Computed values

Formula & Symmetry & System & Theory & Remark & Result \\
\hline
α-cristobalite SiO$_{2}$(101) surface with 4.9 single silanol groups per nm² & - & gain peak (mostly the O-H stretch of hydrogen-bonded OH bonded to Si; the lower in wavenumber of 2 such) in the infrared difference spectrum (after less before, reacting groups only, field normal to the surface, 20 cm-1 line width) of the step O-SiH2I* + H2O → O-SiH2(OH)* + HI (earlier: SiH2I2 binds at O-H and loses I as HI), lateral cell size 1.6 nm² & r2SCAN+rVV10 & such values missed their lab check in r2SCAN+rVV10; the product may have lower forms & harmonic frequency 3440 cm⁻¹ \\
Si & - & substitutional aluminum atom paired with an oxygen interstitial, charge -1, C1 but nearly Cs symmetry, local vibrational mode: the highest of 2, an asymmetric Si-O-Al stretch & RPBE at r2SCAN's lattice & - & vibrational wavenumber in the harmonic approximation using a cell with 64 sites and a single k point 1032 cm⁻¹ \\
β-Si3N4(0001) with 6.0 NH2 and 6.0 NH per nm² & - & gain peak (mostly the twist of NH2 bonded to two Si; the lower in wavenumber of 2 such) in the infrared difference spectrum (after less before, reacting groups only, field normal to the surface, 20 cm-1 line width) of the step N-MoF5* + NH3 → N-MoF4(NH2)* + HF (earlier: MoF6 binds at N-H and loses F as HF; one surface proton had also moved), 1.5 nm² cell & r2SCAN+rVV10 & such values missed their lab check in r2SCAN+rVV10; the product may have lower forms & harmonic frequency 1086 cm⁻¹ \\
monoclinic HfO$_{2}$ & #14 & hafnium-site vacancy paired with a hydrogen interstitial, charge -1, at a 3-fold site of O, C1 symmetry, local vibrational mode: the 2nd highest of 3, shared by the defect's O and H & HSE06 at r2SCAN's lattice & its lab check passed, but had no case like this; the structure may be metastable in r2SCAN; the structure changed as it relaxed & harmonic vibrational frequency 988 cm⁻¹ \\